Calculated properties

Calculations on a neutral Al-on-Pt antisite (10-fold site) in CaPt4Al6 [P-6m2] (66-atom cell, from the pure elements) with r2SCAN+SOC (remark: doubtful: it includes the strain energy of another functional's geometry) yield a defect formation energy of 1.86 eV.